DFT results

We ran HSEsol on a pair made of a Hf dopant on a Ga site and a Li dopant on a Ga site in monoclinic Ga2O3 (minimum-energy configuration at every charge state) (remark: the supercell may bias an open shell's anisotropy; not checked against measurements) and found that its P_min (q = +1, EF at VBM), lowest principal value of the elastic dipole tensor Pij (P > 0 for expansion) is 9.2 eV, its intermediate principal double-force moment of the defect (elastic dipole, positive = expansive), charge +1, Fermi level at the top of the valence band is 12.2 eV and its maximum principal elastic dipole, charge +1, EF − E_VBM = 0 (positive for expansion) is 13.5 eV.